Calculated properties

formula & system & theory & remark & result \\
\hline
aluminum nitride (AlN) & complex formed by S incorporated on the N sublattice and B incorporated on the Al sublattice (S(N)–B(Al)), charge +1, atom: B with 3 N at 1.60 Å and 1 S at 2.06 Å, part of the defect & r2SCAN ΔSCF & such values missed their lab check, which had only other elements & B 1s XPS chemical shift vs. B on the Al site (q = 0) 0.51 eV; B 1s BE shift due to initial-state effects, relative to the B-on-Al defect at q = 0 0.52 eV; final-state contribution to the B 1s core-level shift relative to B on the Al site in charge state 0 -0.01 eV \\
clean Cu(111) & B atom (in BCl2; bonded to 2 Cl, and to 3 Cu of the surface) of the adsorbed product of the step BCl3 → BCl2* + Cl*, adsorption density 1.14 nm⁻² & r2SCAN ΔSCF on r2SCAN+rVV10 geometries & not checked against measurements; the product may have lower forms & B 1s BE shift from B with 3 bonded Cl neighbors in BCl3 vapor (WF of the adsorbate-free surface added) -4.89 eV; initial-state B 1s binding energy shift (vs. B bound to 3 Cl in gaseous BCl3, work function of the adsorbate-free surface added) -0.89 eV; final-state (FS) term of the B 1s CLS (ref. B bound to 3 Cl in BCl3 gas, adsorbate-free surface WF added) -4.00 eV \\
fluorine-terminated m-HfO2(001) with a bridging F density of 7.6 nm⁻² & B atom (bonded to 3 Cl, and to O of the surface) of intact adsorbed BCl3, adsorption density 0.95 nm⁻² & r2SCAN ΔSCF on r2SCAN+rVV10 geometries & not checked against measurements; one of several forms of this termination; the surface is metastable, as it has a lower form; partly dissociated, with a bond stretched by over 18% & B 1s binding energy shift relative to B bonded to 3 Cl in gas-phase BCl3 -1.78 eV; B 1s binding-energy shift excluding final-state relaxation, relative to B coordinated to 3 Cl in gaseous BCl3 -0.46 eV; final-state relaxation contribution to the B 1s chemical shift from boron bonded to 3 chlorine atoms in the free BCl3 molecule -1.32 eV \\
clean GaAs(110) surface & B atom (bonded to 3 F, and to As of the surface) of intact adsorbed BF3, adsorption density 0.74 nm⁻² & PBEsol ΔSCF on r2SCAN+rVV10 geometries & not checked against measurements & B 1s binding energy shift relative to B bonded to 3 F in gas-phase BF3 -4.68 eV \\